periclase (MgO), vacancy on the O sublattice neighboring Sc at the Mg position (V$_{O}$–Sc$_{Mg}$); DFT-HSE06 (remark: at or just beyond a band edge in HSE06); transition level above valence band (0/-1): 6.55 eV; transition level below conduction band (0/-1): -0.01 eV
LiO$_{2}$Sc (I4$_{1}$/amd), O self-interstitial (O$_{i}$); r²SCAN with HSE06 band edges (remark: further charges may be stable); transition level above valence band (+2/+1): 0.43 eV; transition level below conduction band (+2/+1): 5.32 eV; transition level above valence band (+1/0): 0.89 eV; transition level below conduction band (+1/0): 4.86 eV; transition level above valence band (0/-2): 3.28 eV; transition level below conduction band (0/-2): 2.47 eV
AlSb (F-43m), Sb vacancy; r²SCAN+rVV10 with HSE06 band edges (remark: further charges may be stable); transition level above valence band (+1/0): 0.70 eV; transition level below conduction band (+1/0): 1.06 eV; transition level above valence band (0/-1): 0.81 eV; transition level below conduction band (0/-1): 0.96 eV; transition level above valence band (-1/-2): 1.00 eV; transition level below conduction band (-1/-2): 0.76 eV
hexagonal La$_{2}$O$_{3}$ (P-3m1), interstitial H atom neighboring Al at the La position (H$_{i}$–Al$_{La}$); DFT-r2SCAN; transition level above valence band (+1/-1): 2.83 eV
ZnCN2 (I-42d), Al on Zn's site; r²SCAN with HSE06 band edges (remark: further charges may be stable); transition level above valence band (+1/0): 3.54 eV; transition level below conduction band (+1/0): 1.36 eV; transition level above valence band (-1/-3): 4.85 eV; transition level below conduction band (-1/-3): 0.05 eV
BGO (Bi$_{4}$Ge$_{3}$O$_{12}$), Bi self-interstitial (Bi$_{i}$); DFT-HSE06; transition level above valence band (+3/+1): 2.63 eV; transition level below conduction band (+3/+1): 2.32 eV; transition level above valence band (-2/-3): 4.01 eV; transition level below conduction band (-2/-3): 0.95 eV
La$_{3}$NbO$_{7}$ (Cmcm), vacancy on the O sublattice (V$_{O}$), Wyck. 16h, x/a = 0.12, y/b = 0.31, z/c = 0.53; r²SCAN with HSE06 band edges (remark: further charges may be stable; The perfect crystal gains by a distortion that a defect or a carrier set off in another calculation, so it is probably unstable at 0 K, and these numbers are for the undistorted form); transition level above valence band (+2/+1): 3.63 eV; transition level below conduction band (+2/+1): 0.71 eV
BaO$_{8}$P$_{2}$Sn (C2/m), F at the O position (F$_{O}$), 4i site at (0.31, 0, 0.88); DFT-HSE06; transition level above valence band (+1/-1): 4.44 eV; transition level below conduction band (+1/-1): 1.50 eV